Computed values

With HSE06, we obtain for S substituting for As (site 5 of 6) in In7As6Sb (space group P1) (1 in 12) (remark: doubtful) a substitution energy of 0.2 eV.
With MACE-MPA-0 (machine-learned potential), we obtain for Zn substituting for Ga in Sc2RhGa3 (space group P63/mmc) (1 in 18) a substitution energy of 0.5 eV.
Calculations on chromium replacing germanium in tetragonal GeS2 (space group P42/nmc, #137) (1 in 8) with SevenNet-l3i5+D3(BJ) (machine-learned potential) yield a substitution energy of 0.1 eV.
Calculations on cobalt replacing aluminum in B20 PtAl (1 in 16) with BEEF-vdW (remark: doubtful: it includes the strain energy of another functional's geometry) yield a substitution energy of 2.4 eV.
Calculations on iron replacing indium (site 1 of 2) in bixbyite In2O3 (1 in 16) with r2SCAN yield a substitution energy of 1.0 eV.
Calculations on silicon replacing aluminum in rhombohedral Pb2AlTaO6 (space group R-3, #148) (1 in 4) with PBEsol yield a substitution energy of 2.8 eV.
Calculations on gallium replacing germanium (site 1 of 3) in trigonal HfCo6Ge4Si2 (space group P312, #149) (1 in 12) with r2SCAN+rVV10 yield a substitution energy of -0.1 eV.
With r2SCAN, we obtain for vanadium replacing palladium in pyrite-type PdN2 (space group Pa-3, #205) (1 in 16) (remark: doubtful) a substitution energy of -1.4 eV.
With SevenNet-l3i5 (machine-learned potential), we obtain for sulfur replacing selenium in tetragonal Zr3Zn4Se (space group I4/mcm, #140) (1 in 4) a substitution energy of -0.6 eV.
Calculations on bismuth replacing tantalum in triclinic Ta2Pt3S2Se8 (space group P-1, #2) (1 in 4) with r2SCAN+D3(BJ) yield a substitution energy of 2.5 eV.
With PBEsol, we obtain for fluorine replacing oxygen (2-fold site) in monoclinic WInO4 (space group P21/c, #14) (1 in 16) a substitution energy of 0.6 eV.
With PBEsol, we obtain for Sn substituting for Mg in Mg2Sc2Ir4B (space group I4/mmm) (1 in 8) a substitution energy of 0.5 eV.